DFT results

Al$_3$MnScZr (P6$_3$mc, #186)
functional: DFT (r2SCAN)
G: 82 GPa
Young's modulus of elasticity: 194 GPa

AuO$_3$Ta (C2/m, #12), interstitial H atom
functional: the study of a defect (r²SCAN, against HSE06's band edges)
energy of formation of the defect with the Fermi energy at the gap centre, in the growth limit that favours it: 1.71 eV

Be$_7$CaCu$_{16}$Ge$_8$Te$_{32}$ (P$\bar{4}$, #81)
functional: HSEsol
V/N: 25.5 Å³/atom

CdO$_8$PbV$_2$ (C2/m, #12), element: O, face: (1 0 -1)
functional: r²SCAN+U
surface oxygen vacancy formation energy: -0.73 eV

Hf$_2$O$_9$Ta$_2$ (Ima2, #46), start: r²SCAN
functional: G0W0@r²SCAN
minimum over k of E$_c$(k) − E$_v$(k) in r2SCAN-based G0W0: 4.47 eV
ΔE$_g$ (direct minus fundamental, G0W0 from r²SCAN): 0.00 eV

NaTi6B10Sb2 (P-3m1)
functional: r²SCAN+rVV10
fractional area of the dominant set of symmetry-equivalent faces on the Wulff polyhedron: 76 %
crystal elongation from the Wulff construction: 1

H$_4$O$_4$Si$_3$ (P2$_1$/c, #14)
functional: r²SCAN+D4
G: 12 GPa
Young's modulus of elasticity: 28 GPa

KO$_2$Sb (C2/c, #15)
functional: r²SCAN+rVV10
compression modulus: 36 GPa

Ti10Nb2Mo4N15 (I4/mmm), (001) surface, slab: large
functional: RPBE
hydrogen adsorption energy calculated with the RPBE functional: -0.36 eV
nitrogen adsorption energy calculated with the RPBE functional: -0.98 eV
ΔE_H* − ΔE_N* (RPBE): 0.62 eV

tetragonal AgIr2P2Cl (#129)
functional: DFT (r2SCAN)
formation enthalpy: -0.54 eV/atom

In2P3N7 (P-421m), element: N
functional: r²SCAN, with a core hole
average N 1s binding energy (core-hole method): 395.97 eV
largest N 1s core-level shift between any two sites: 0.98 eV

Al$_2$BiFO$_5$Pb (P4/m, #83)
functional: a learned potential, on slabs that it relaxed and DFT didn't
average surface energy of the equilibrium crystal shape from slabs relaxed with a machine-learned potential rather than DFT: 0.53 J/m2
surface area share of the dominant form in the equilibrium morphology (slabs relaxed by ML potential, not DFT): 79 %
equilibrium morphology flatness from MLFF-optimised slabs without DFT re-optimisation: 1
Wulff shape elongation (MLIP-relaxed slabs, no DFT relaxation): 2.26
Wulff shape sphericity (MLIP-relaxed slabs, no DFT relaxation): 0.79

PbTe$_{32}$Zn$_{31}$ (P$\bar{4}$m2, #115)
functional: r²SCAN+rVV10
formation enthalpy: -0.51 eV/atom

Bi$_2$S (P2/m, #10)
functional: r²SCAN+rVV10
compression modulus: 34 GPa

InIrSn (F$\bar{4}$3m, #216), (110) facet
functional: r²SCAN+rVV10
γ$_{surf}$: 1.29 J/m2

ordered SnSe$_{0.5}$S$_{0.5}$ (Cm, #8)
functional: the study of doping limits (r²SCAN+rVV10, against HSE06's band edges)
p-type pinning level E$_{pin}$ − E$_{VBM}$: -0.20 eV
n-type Fermi-level pinning position below the conduction band edge: 0.11 eV